First-principles data

When Pd2BiSb(10-10) (P-6m2) is calculated with r2SCAN+rVV10, the surface energy is 0.94 J/m2.

We ran the study of adsorption in BEEF-vdW (on RPBE's structures) on SrPd2In(0001) (P6_3/mmc) and found that its spread of the adsorption energy of H over BEEF-vdW's ensemble is 0.11 eV, its spread of the adsorption energy of O over BEEF-vdW's ensemble is 0.44 eV and its spread of the adsorption energy of H less that of O over BEEF-vdW's ensemble is 0.36 eV.

When Y4Te3S2 (C2/m) is calculated with DFT (r2SCAN), the volume is 29.5 Å³/atom.

We ran DFT (r2SCAN) on the H_i defect in Ti5NbC4 (C2/m) and found that its binding energy of one added H atom is 0.85 eV, its volume that one added H atom takes up is 0.0 Å³ and its change of the cell's net moment with one H atom added is -0.15 μB.

When LiNi2Ru2CuSi2 (P-4m2) is calculated with DFT (r2SCAN), the net magnetic moment is 0.00 μB/atom.

When the H_i defect in Zr4MoC5 (R-3m) is calculated with DFT (r2SCAN), the binding energy of one added H atom is -0.22 eV, the volume that one added H atom takes up is 8.3 Å³ and the change of the cell's net moment with one H atom added is 0.00 μB.

When ordered Bi2Se1.5S1.5 (Pmc2_1) is calculated with r2SCAN+D4, the theoretical band gap of a free layer is 1.58 eV.

We ran DFT (r2SCAN) on TbNi4B (P6/mmm) and found that its volume is 12.1 Å³/atom.

We ran DFT (r2SCAN) on Mn3WO6 (R-3) and found that its gain of a non-collinear order over the lowest collinear one is 0.6 meV per magnetic atom, its gain of a non-collinear order with the crystal held is 1.0 meV per magnetic atom, its gain of a non-coplanar order over the lowest flat or collinear one is 0.0 meV per magnetic atom, its gain of the lowest order found, collinear or not, over the try's own is 0.6 meV per magnetic atom, its angle between the nearest spins that lie on no one line is 74 ° and its net moment per magnetic atom with spins free to turn is 0.00 μB.

When TlAu31S16 (R-3m) is calculated with B3LYP, the net magnetic moment is 0.00 μB/atom.

When Zr7GeMo16O64 (C2/m) is calculated with hybrid DFT (HSE06), the theoretical band gap with spin-orbit coupling is 4.49 eV.

We ran DFT (r2SCAN) on TiV3 (Immm) and found that its theoretical band gap is 0.00 eV.

When RuW23N48 (C222) is calculated with DFT (r2SCAN), the largest atomic moment is 0.50 μB, the magnetisation is 0.00 T and the lead of parallel spins over the best other order is -27 meV per magnetic atom.

We ran DFT (r2SCAN) on a neutral N vacancy in Zr4GaN2 (P63/mmc) (N-rich) and found that its formation energy is 4.39 eV.

We ran the study of doping limits (r2SCAN+rVV10, against HSE06's band edges) on Ta3SeI7 (P6_3mc) and found that its n-type doping limit below the conduction-band bottom is -0.08 eV and its p-type doping limit above the valence-band top is -0.02 eV.

When Ba3H5I (Cmcm) is calculated with r2SCAN+rVV10, the bulk modulus is 31 GPa.

When Sc2PtSi3 (P2_1/m) is calculated with DFT (r2SCAN), the formation energy is -0.87 eV/atom.

We ran DFT (r2SCAN) on monoclinic Cu2O(SeO3) and found that its volume is 12.6 Å³/atom.

When Rb2ZnAlF7 (Imma) is calculated with DFT (r2SCAN), the theoretical band gap is 5.92 eV.

When Rh2AlGe2(0001) (P-3m1) is calculated with DFT (r2SCAN), the surface energy is 0.99 J/m2.

We ran DFT (r2SCAN) on monoclinic BiScO3 and found that its density is 7.29 g/cm³, its energy above competing phases is 25 meV/atom and its cohesive energy is 5.49 eV/atom.

When ordered Zr0.25Ti0.75N (Pm-3m) is calculated with r2SCAN+rVV10, the elongation of the equilibrium shape is 1, the flatness of the equilibrium shape is 1, the share of the equilibrium shape on its main form of face is 94 %, the mean surface energy of the equilibrium shape is 1.784 J/m², the formation energy of a 5 nm particle is -1.787 eV per atom and the sphericity of the equilibrium shape is 0.83.

We ran r2SCAN+rVV10 on CrSi8As7S8 (P1) and found that its formation energy is -0.30 eV/atom.

When Cu2VO3(AsO4) (Cc) is calculated with r2SCAN+U+rVV10, the net magnetic moment is 0.00 μB/atom.